DFT results

intermetallic Zr$_{4}$PdAu (P4/mmm, tetragonal), $\mathrm{Au_{Pd}}^{0}$, vs. pure elements, 24 atoms/cell by r2SCAN meta-GGA → ΔE$_{f}$ 0.22 eV
intermetallic MoCo$_{2}$Al (Fm$\bar{3}$m, cubic), $\mathrm{Mo_{Co}}^{0}$, 32-atom simulation cell by DFT (PBEsol) → density of states within about 0.4 eV of the Fermi energy 0.951 states/eV per atom, spin polarisation near the Fermi level -3.05 %, net spin magnetisation per cell 18.32 Bohr magnetons, maximum local spin moment 1.229 Bohr magnetons
intermetallic Mg$_{3}$TiCo$_{2}$Rh$_{2}$ (P$\bar{4}$m2, tetragonal) by SCAN → density of states within about 0.4 eV of the Fermi energy 0.564 states/eV per atom
intermetallic Ti$_{5}$Ru$_{4}$Zn (P4/mmm, tetragonal), $\mathrm{V_{Ru}}^{0}$ (site 2 of 2), vs. pure elements, 40 atoms/cell by SevenNet-0 (machine-learned potential) → ΔE$_{f}$ 2.25 eV
intermetallic Mg$_{2}$YAg (1 1 0) (F$\bar{4}$3m, cubic), slab thickness = 5.0 Å by r2SCAN meta-GGA → WF 3.54 eV
strontium silver bismuth selenide (SrAgBiSe$_{3}$) (P2$_{1}$/m, monoclinic) by DFT-LDA → calculated band gap 0.65 eV
Sc$_{10}$Ge$_{3}$As$_{3}$ (P$\bar{6}$2m, hexagonal) by vdW-DF2 → density of states within about 0.4 eV of the Fermi energy 0.777 states/eV per atom
zirconium nickel sulfide (Zr$_{2}$NiS$_{4}$) (Cm, monoclinic), (0 1 0) surface plane, slab thickness = 9.1 Å by r²SCAN+rVV10 → E$_{vac}$ − E$_{CBM}$ 4.44 eV
HfAu5 (C2/m), (100) surface, 17.6 Å film by r2SCAN meta-GGA (remark: doubtful) → density of states within about 0.2 eV of the Fermi energy 0.381 states/eV per atom
Ge$_{3}$S$_{2}$I$_{2}$ (C2/m, monoclinic), free-standing 2D crystal, 1 layer thick by rVV10 → E$_{vac}$ − E$_{CBM}$ 4.23 eV
lanthanum rhodium zinc phosphide (La$_{2}$Rh$_{3}$ZnP$_{4}$) (P$\bar{4}$m2, tetragonal), $\mathrm{In_{Zn}}$, on 1 of 4 sublattice sites by TM → density of states within about 0.4 eV of the Fermi energy 0.362 states/eV per atom
chromium vanadium sulfide (CrV$_{2}$S$_{4}$) (P$\bar{1}$, triclinic), $\mathrm{I_{S}}$ (5-fold site), on 1 of 16 sublattice sites by r2SCAN meta-GGA (remark: doubtful: it includes the strain energy of another functional's geometry) → substitution energy 1.83 eV
NaCuC2 (P4/mmm) by r2SCAN meta-GGA → hole effective mass (harmonic mean over directions) 1.606 m0
calcium scandium selenide (CaScSe$_{2}$), film, in (100) orientation,, roughly 8 Å in thickness, a {110} face of the cubic parent, outermost calcium substituted with barium by DFT (PBEsol) → average nearest-neighbor distance ⟨d$_{NN}$⟩ 2.722 angstrom, geometric thickness (center to center of the outermost atoms) 6.725 angstrom, separation between a replacement atom and the closest atom in the rest of the thin film 3.038 angstrom
niobium molybdenum oxide (Nb$_{2}$Mo$_{2}$O$_{11}$) (R$\bar{3}$m, rhombohedral), free-standing 2D crystal, N = 2 layers by optB86b-vdW → E$_{vac}$ − E$_{CBM}$ 6.55 eV
vanadium hafnium tantalum oxide (VHfTaO$_{6}$) (P4$_{2}$nm, tetragonal), (1 0 0) surface plane, slab thickness = 4.7 Å by DFT (PBEsol) → E$_{vac}$ − E$_{CBM}$ 4.25 eV
BaPdAgZn (R3m), (11-20) surface, 4.5 Å film by r2SCAN meta-GGA → average nearest-neighbor distance ⟨d$_{NN}$⟩ 2.727 angstrom, height difference between the highest and lowest nuclei in the film 2.540 angstrom, minimum distance between any two atoms 2.455 angstrom
intermetallic Ba$_{2}$CaMg$_{3}$ (P4/mmm, tetragonal), $\mathrm{Zr_{Ca}}$, 11.1% Zr substitution by HSE06 hybrid DFT → density of states within about 0.4 eV of the Fermi energy 0.809 states/eV per atom
RbBrCl$_{2}$ (R$\bar{3}$m, rhombohedral), $\mathrm{V_{Rb}}^{0}$, vs. pure elements, 48 atoms/cell by SevenNet-l3i5 (machine-learned potential) → ΔE$_{f}$ 3.73 eV
intermetallic CuAuSn (I4/mmm, tetragonal), $\mathrm{Li_{Au}}$, on 1 of 10 sublattice sites by r²SCAN+D3(BJ)-ATM → density of states within about 0.4 eV of the Fermi energy 0.290 states/eV per atom
rubidium gadolinium oxide (RbGdO$_{2}$) (R$\bar{3}$m, rhombohedral), (11$\bar{2}$0) surface plane, slab thickness = 5.3 Å by r2SCAN meta-GGA → calculated band gap 1.73 eV
LaFAt$_{2}$ (R3m, rhombohedral), free-standing 2D crystal, N = 4 layers by rVV10 → calculated band gap 1.92 eV
intermetallic Ir$_{3}$Rh$_{3}$Pt (R$\bar{3}$, rhombohedral) by r²SCAN+SOC → density of states within about 0.4 eV of the Fermi energy 1.124 states/eV per atom
Y2RhSi3 (P63/mmc) by HSEsol → density of states within about 0.4 eV of the Fermi energy 0.247 states/eV per atom
rubidium aluminum sulfide (RbAlS$_{2}$) (C2, monoclinic), $\mathrm{V_{Rb}}^{0}$, 32-atom simulation cell by MS-B86bl → maximum local spin moment 0.075 Bohr magnetons
TaCr2 (Fd-3m), Zr substituting for Cr, 1 in 16 by DFT-LDA (remark: doubtful: it includes the strain energy of another functional's geometry) → substitution energy 1.47 eV
Cu3PSe4 (P-43m) by DFT (PBEsol) → density of states within about 0.4 eV of the Fermi energy 0.390 states/eV per atom
magnesium ruthenium germanide (MgRu$_{2}$Ge$_{2}$) (I4/mmm, tetragonal), (1 0 0) surface plane, slab thickness = 8.4 Å by WC → density of states within about 0.2 eV of the Fermi energy 0.564 states/eV per atom
wurtzite-derived Mg$_{2}$PN$_{3}$, $\mathrm{Cd_{P}}$, 12.5% Cd substitution by DFT-LDA → net spin magnetisation per cell 3 Bohr magnetons, maximum local spin moment 0.501 Bohr magnetons
rubidium potassium cadmium silicide (RbKCdSi) (Amm2, orthorhombic) by PET-OMat-S (machine-learned potential) → bulk elastic modulus 13 GPa
Hg$_{2}$Cd$_{3}$S$_{4}$Se (1 0 0) (I$\bar{4}$m2, tetragonal), slab thickness = 4.2 Å by HSE06 hybrid DFT → surface energy σ 0.24 J/m²
rubidium silver oxide (RbAgO$_{2}$) (C2/c, monoclinic), (1 0 0) surface plane, slab thickness = 16.3 Å by r²SCAN+D3(BJ) → calculated direct gap E$_{g}$,dir 1.061 eV